Calculated properties

We ran PET-OMAD-S (machine-learned potential) on HfNbB4 [Pmmm, no. 47] and found that its transverse speed of sound in a polycrystal is 4.663 km/s and its elastic Debye temperature is 725.1 K. When NaLi7Se4 [P-43m] is calculated with PET-OMAD-S (machine-learned potential), the transverse speed of sound in a polycrystal is 2.722 km/s and the elastic Debye temperature is 338.2 K. When Zn2SSe [P3m1] (-0.8% biaxial strain in the (0001) plane) is calculated with DFT-PBEsol, the transverse speed of sound in a polycrystal is 2.503 km/s and the elastic Debye temperature is 305.0 K. When GaAl2P2Sb [Cm, no. 8] is calculated with DFT-PBEsol, the transverse speed of sound in a polycrystal is 3.292 km/s and the elastic Debye temperature is 383.8 K.